DFT results

ScIn₃GaN₅ [#160] / PBEsol / formation enthalpy: -0.4 eV/atom
Y₃In₃Se₂S₄ [#1] / vdW-DF3-opt2 / formation enthalpy: -1.5 eV/atom